Simulation summary

With r2SCAN+rVV10, we obtain for UCdBa2S5 (Cmc2_1, #36) a hole effective mass along the a axis of 0.76 m_0 and a hole effective mass along c of 6.1 m_0.
With r²SCAN, we obtain for InOF (indium oxyfluoride) (Fddd, #70) a hole eff. mass (b direction) of 0.72 m_0, a hole effective mass along the a axis of 0.77 m_0 and a hole effective mass along c of 4.5 m_0.